According to DFT (r2SCAN), Ni2TcNb5B6 (Amm2, no. 38) (spin-orbit: if heavy) has a 300 K resistivity of 8-nm-wide square nanowires from r2SCAN, corrected for spin-orbit interaction where applicable of 40.1 μΩ-cm.